When In (Pm-3m, No. 221) is calculated with PBEsol, the DOS near E_F (about ±0.2 eV) is 0.534 states/eV per atom and the ⟨v_F⟩ is 13.45 10⁵ m/s.
We ran revPBE on VS (Pnma) (remark: doubtful: it includes the strain energy of another functional's geometry) and found that its formation energy per atom is -0.80 eV/atom. In experiments on VS (phase not stated), the formation enthalpy is -188 kJ/mol (298 K).
We ran PBE on Co2GeSi (P21, No. 4) and found that its mean atomic volume is 11.7 Å3/atom.
We ran LDA on zinc-blende HgSe (+2.4% equibiaxial strain in (111)) and found that its energy relative to the unstrained structure is 9.019 meV per atom and its avg. in-plane stress (+ = tension) is 2.135 GPa.